Calculated properties

formula & system & method & remark & TS energy vs. gas-phase reactant [eV] \\
\hline
reaction Ir(C2H4)2(acac)* → Ir(C2H4)(acac)* + C2H4* on Ir(111) precovered with 7.4 O per nm² & 1.61 nm² cell, acac: acetylacetonate & RPBE//rev-vdW-DF2 & any barrier to entering the layer is left out & 2.43 \\
the reaction Mo((CH3)3CN)2(N(CH3)2)2* → Mo((CH3)3CN)2(N(CH3)2)* + N(CH3)2* on Mo(321) precovered with 9.0 NH per nm² & 1.67 nm² cell & r²SCAN+rVV10//rev-vdW-DF2 & the same calculation in rev-vdW-DF2 missed its lab check on clean surfaces' barriers; the layer rearranges into a higher form than its reference, and a lower one may exist; the search may have missed a lower arrangement of the layer; any barrier to entering the layer is left out & -2.12 \\
the reaction Ru(CH2CHCHCH2)(PhEt)* → Ru(CH2CHCHCH2)* + PhEt* on Ru(0001) precovered with 10.1 H per nm² & 1.59 nm² cell, PhEt: ethylbenzene & r²SCAN+rVV10//rev-vdW-DF2 & the same calculation in rev-vdW-DF2 missed its lab check on clean surfaces' barriers; the search may have missed a lower arrangement of the layer & -3.08 \\
the reaction Rh(acac)3* → Rh(CH3C(O)CHC(CH2)O)(acac)2* + H* on Rh(211) precovered with 10.1 H per nm² & 1.78 nm² cell, acac: acetylacetonate & r²SCAN+rVV10//rev-vdW-DF2 & the same calculation in rev-vdW-DF2 missed its lab check on clean surfaces' barriers; any barrier to entering the layer is left out; the slab's lower magnetic state isn't used & -2.25 \\